When the gas-phase reaction MoOF4 + Si(NH2)4 → Mo(NHSi(NH2)3)(OH)F4 (second reactant: a molecular model of an amino group; surface modeled: silicon nitride) is calculated with ωB97M-V//ωB97X-D3(BJ) (remark: not checked against measurements; the new group bends back onto the metal, which a surface may not allow; a species has a lower, rearranged form), the heat of reaction ΔH at 298 K is 42.2 kJ mol⁻¹, the reaction Gibbs energy Δ_rG at 100 °C and 1 bar is 110.1 kJ mol⁻¹, the reaction Gibbs energy Δ_rG at 200 °C and 1 bar is 129.1 kJ mol⁻¹, the reaction Gibbs energy Δ_rG at 300 °C and 1 bar is 148.2 kJ mol⁻¹ and the reaction Gibbs energy Δ_rG at 400 °C and 1 bar is 167.1 kJ mol⁻¹.

We ran DFT (r2SCAN) on Te replacing Ge at a full screw dislocation in Ge (Fd-3m, no. 227) (Burgers vector 1/2⟨110⟩, line along ⟨110⟩, core structure: glide set, reconstructed with a double period, one defect per 16.1 Å of line) and found that its d_NN(Te), bulk, q = +2 is 2.72 Å and its Lowdin charge of Te, bulk defect in charge state +2 is 0.38 e.